Q: What does PBEsol give for the ScNbB<sub>3</sub> (001) surface (Cmcm) (7.8 Å film)?
A: The surface energy is 3.5 J/m².

Q: What does r2SCAN+SOC give for the (010) surface of Pd3Au4Cu (C2/m) (8.0 Å film) (remark: doubtful: it includes the strain energy of another functional's geometry)?
A: The surface energy is 1.4 J/m².

Task: estimate the LDA result for the CoNi<sub>2</sub>Al<sub>2</sub> (001) surface (I4/mmm) (7.2 Å film) (remark: doubtful: it includes the strain energy of another functional's geometry).
Answer: surface energy 2.7 J/m²

Q: What does PBEsol give for the SrMgSi (100) surface (Pnma) (3.9 Å film)?
A: The surface energy is 0.9 J/m².

Task: estimate the r2SCAN result for the RuRh<sub>2</sub> (001) surface (I4/mmm) (22.7 Å film).
Answer: surface energy 2.5 J/m²

Q: What does SevenNet-0 (machine-learned potential) give for the Y<sub>5</sub>CS<sub>5</sub> (100) surface (C2/m) (11.5 Å film)?
A: The surface energy is 1.1 J/m².

Task: estimate the MS-B86bl result for the (010) surface of Y2Cu2O5 (C2/m) (7.8 Å film) (remark: doubtful: it includes the strain energy of another functional's geometry).
Answer: surface energy 0.9 J/m²

Task: estimate the vdW-DF-cx result for the Sc<sub>6</sub>Te<sub>2</sub>Se (010) surface (C2/m) (5.7 Å film) (remark: doubtful: it includes the strain energy of another functional's geometry).
Answer: surface energy 1.3 J/m²

Q: What does HSE06 give for the rutile vanadium dioxide (101) surface (4.8 Å film) (remark: doubtful: it includes the strain energy of another functional's geometry)?
A: The surface energy is 0.9 J/m².

Q: What does WC give for the scheelite-type lutetium orthovanadate (101) surface (I4<sub>1</sub>/a) (4.5 Å film) (remark: doubtful: it includes the strain energy of another functional's geometry)?
A: The surface energy is 0.8 J/m².

Q: What does PBEsol give for the (10-10) surface of Ta2Co3Si (P63/mmc) (4.2 Å film)?
A: The surface energy is 3.3 J/m².

Task: estimate the LDA result for the Rb<sub>2</sub>ReI<sub>6</sub> (111) surface (Fm-3m) (13.0 Å film) (remark: not the ground state; doubtful: it includes the strain energy of another functional's geometry).
Answer: surface energy 0.1 J/m²

Task: estimate the LDA result for the VZnGa<sub>2</sub> (100) surface (I-4m2) (9.1 Å film) (remark: doubtful: it includes the strain energy of another functional's geometry).
Answer: surface energy 2.3 J/m²

Q: What does r2SCAN give for the Ca<sub>3</sub>Sn (10-11) surface (P6<sub>3</sub>/mmc) (8.2 Å film)?
A: The surface energy is 0.9 J/m².

Q: What does r2SCAN give for the CaAu<sub>2</sub>Zn<sub>5</sub> (010) surface (Immm) (11.1 Å film)?
A: The surface energy is 1.0 J/m².

Q: What does BLYP give for the (010) surface of ScBi3S6 (P21/m) (7.7 Å film) (remark: doubtful: it includes the strain energy of another functional's geometry)?
A: The surface energy is 0.1 J/m².

Task: estimate the HISS+SOC result for the La<sub>3</sub>AuS<sub>6</sub> (110) surface (P-1) (10.7 Å film) (remark: doubtful: it includes the strain energy of another functional's geometry).
Answer: surface energy 0.6 J/m²

Q: What does GAM give for the (100) surface of BaZnO2 (Pna21) (15.8 Å film) (remark: doubtful: it includes the strain energy of another functional's geometry)?
A: The surface energy is 0.3 J/m².

Q: What does EAM (force field) give for the bcc tantalum (001) surface (8.2 Å film)?
A: The surface energy is 2.3 J/m².
In the lab, Ta (bcc, Im-3m) shows a mean surface energy of 2.8 J/m².

Q: What does HSE06 give for the TiMo<sub>3</sub> (010) surface (Immm) (6.6 Å film) (remark: doubtful: it includes the strain energy of another functional's geometry)?
A: The surface energy is 3.1 J/m².

Task: estimate the r2SCAN+D3(BJ) result for the (100) surface of BaSrRhO3 (C2/m) (6.5 Å film).
Answer: surface energy 0.8 J/m²

Task: estimate the WC result for the MnRhPtAl (110) surface (F-43m) (8.6 Å film) (remark: doubtful: it includes the strain energy of another functional's geometry).
Answer: surface energy 1.8 J/m²

Task: estimate the LDA result for the CoPTe (010) surface (P2<sub>1</sub>/c) (14.4 Å film) (remark: doubtful: it includes the strain energy of another functional's geometry).
Answer: surface energy 1.4 J/m²

Q: What does r2SCAN give for the (11-20) surface of NaGaSi (P63/mmc) (6.1 Å film)?
A: The surface energy is 1.0 J/m².